Mg10TlIn [C2, #5] | PBE | heat of formation -0.03 eV per atom
Ba2SbTaO6 [Fm-3m, #225] | TPSS | heat of formation -2.58 eV per atom
MgHgSeTe [P3m1, #156] | PET-OMat-S (machine-learned potential) | heat of formation -0.62 eV per atom
InGaAlAs3 [Imm2, #44] | PBE | heat of formation -0.34 eV per atom
HfVN2 [P-6m2, #187] | PBE | heat of formation -1.17 eV per atom
ZrSnTe4 [Cmmm, #65] | revTPSS (remark: doubtful: it includes the strain energy of another functional's geometry) | heat of formation -0.35 eV per atom
AuIn [P4/mmm, #123] | rSCAN (remark: doubtful: it includes the strain energy of another functional's geometry) | heat of formation -0.13 eV per atom [experiment: AuIn (phase not stated): formation enthalpy -10.8 kcal/mol (298.15 K)]
Lu2Pd2Cd [P4/mbm, #127] | PET-OMat-S (machine-learned potential) | heat of formation -0.82 eV per atom
TbCo4Ni3O12 [Im-3, #204] | PBE+U | heat of formation -1.48 eV per atom
VWC2 [Pmm2] | PBEsol | heat of formation -0.16 eV per atom
Na3PS2Se2 [Fmm2, #42] | r2SCAN | heat of formation -0.99 eV per atom
Rb2Au2Zr2PN3 [Fmm2, #42] | PET-OMAD-S (machine-learned potential) | heat of formation -0.54 eV per atom
BaCaMg4Sb4 [P2/m, #10] | PBEsol | heat of formation -0.74 eV per atom
Cu6GaSn [Pmm2, #25] | r2SCAN+D3(BJ) (remark: doubtful: it includes the strain energy of another functional's geometry) | heat of formation -0.04 eV per atom
Zr3PtS8 [R-3m, #166] | RPBE (remark: doubtful: it includes the strain energy of another functional's geometry) | heat of formation -1.12 eV per atom
TaV3C4 [Cmmm, #65] | PBE | heat of formation -0.50 eV per atom
MgZrS3 [P1, #1] | r2SCAN | heat of formation -1.65 eV per atom
BiPb2NbO6 [P4/mmm, #123] | revPBE (remark: doubtful: it includes the strain energy of another functional's geometry) | heat of formation -1.40 eV per atom
Ru2GeSi [P21] | r2SCAN | heat of formation -0.45 eV per atom
HfGeO4 [Pc] | PBE | heat of formation -2.56 eV per atom
In2SSeTe [R3m, #160] | PBE+D3(BJ) | heat of formation -0.44 eV per atom
GeBi2Te4 [I-4m2] | PBE | heat of formation -0.06 eV per atom [experiment: GeBi2Te4 (R-3m): formation enthalpy -114 kJ/mol]
filled skutterudite LaFe4Sb12 | PBE (remark: doubtful: it includes the strain energy of another functional's geometry) | heat of formation -0.08 eV per atom
LuYTi2O6 [P4/mmm, #123] | PW91 (remark: doubtful: it includes the strain energy of another functional's geometry) | heat of formation -3.00 eV per atom
Ba2AuSbS4 [Pmmm, #47] | PBEsol | heat of formation -0.95 eV per atom
Na2Cr3SbO8 [R-3m] | PBE+U | heat of formation -2.21 eV per atom
Ga2GeSiO7 [Cm, #8] | LDA | heat of formation -2.29 eV per atom
In5AlN4As2 [Cm, #8] | PBEsol | heat of formation -0.05 eV per atom
LiCaP [P-62m] | PET-OMAD-S+D3(BJ) (machine-learned potential) | heat of formation -1.14 eV per atom
TaNbCo6 [P4/mmm] | LDA | heat of formation -0.31 eV per atom
InGaSb2 [P3m1, #156] | LDA (remark: doubtful: it includes the strain energy of another functional's geometry) | heat of formation -0.07 eV per atom
Cr2SeTe [P4mm, #99] | LDA | heat of formation -0.09 eV per atom